HSE06 predicts that Zn2CuTa (space group No. 123) has a volume of 14.5 Å³/atom.
r2SCAN+rVV10 gives Y2Co2SiGe (space group Imma) a volume of 17.5 Å³/atom.
optPBE-vdW predicts that GaIn4AsSb4 (space group No. 44) ((001) plane strained biaxially by -2.4%) has a volume of 33.4 Å³/atom.
r2SCAN predicts that Ca3SbBr3 (space group No. 221) has a volume of 32.4 Å³/atom.
r2SCAN+SOC gives CaAu2AgZn2 (space group P-3m1) a volume of 19.0 Å³/atom.
PET-MAD-S 1.6 (machine-learned potential) predicts that B3PAsSb (space group No. 156) ((0001) plane strained biaxially by -2.25%) has a volume of 13.9 Å³/atom.
PBEsol predicts that MgAs4O8 (space group No. 2) (remark: doubtful: two programs disagree under PBEsol) has a volume of 14.2 Å³/atom.
r2SCAN predicts that TaHfInC (space group P-3m1) has a volume of 16.5 Å³/atom.
LDA predicts that V3N (space group P6322) has a volume of 11.0 Å³/atom.
HSE06+D3(BJ) predicts that HfTi2S6 (space group P-31m) (-1.5% biaxial strain in the (0001) plane) has a volume of 18.6 Å³/atom.
LDA gives Ga4PAsSb2 (space group Pmm2) (-0.75% uniaxial strain along [010]) a volume of 24.1 Å³/atom.
PBEsol predicts that Na2B2ZrO6 (space group No. 166) has a volume of 11.6 Å³/atom.
HSE06 predicts that TiNbFe (space group Imma) has a volume of 15.1 Å³/atom.
LDA predicts that GaBiS3 (space group No. 11) (remark: doubtful: it relaxed to a cell whose proportions differ from the given one's by over 8%) has a volume of 24.1 Å³/atom.
PET-OMat-S (machine-learned potential) gives GaZn2Ti3 (space group No. 123) ((001) plane strained biaxially by -0.75%) a volume of 15.5 Å³/atom.
PET-OMat-S (machine-learned potential) predicts that NiAl2 (space group Cmcm) has a volume of 13.3 Å³/atom.